1. P63/mmc Ru(0001) on I41/a BaWO4(101): r²SCAN+rVV10 shortest distance across 2.28 Å, interface dipole 3.07 eV
2. InGaP2(112) (P-4m2) [zincblende (110)] with a NdPt2(110) (Fd-3m) overlayer: r²SCAN+rVV10 shortest distance across 2.30 Å, interface dipole -0.483 eV